Computed values

CdKFBrCl (Cm) was studied in AM05 (remark: doubtful: it includes the strain energy of another functional's geometry), where its energy difference ΔE with respect to the Pm arrangement having 57% dissimilar-atom pairs equals -2.622 meV atom⁻¹.